Computed values

Calculations on Hf at the Σ11 (332)[1-10] STGB in bcc Mo (solute coverage of one atom per 0.93 nm²) with DFT-r2SCAN (remark: not checked against measurements) yield a free-surface segregation energy from a substitutional site in bulk Mo (negative if bound) (solute left where the cleavage finds it) of -0.43 eV.
With DFT-r2SCAN, we obtain for As at the Mo(001)/TiN(001) coincidence interface (area per solute 0.79 nm², supercell with 8:9 surface cells, rotation angle 45°, in-plane strains in TiN of -0.7% and -0.7%) (remark: not checked against measurements; an idealized interface, with no sites tried inside the TiN) a free-surface segregation energy from a substitutional site in bulk Mo (negative if bound) (solute on the Mo fracture surface) of -3.64 eV.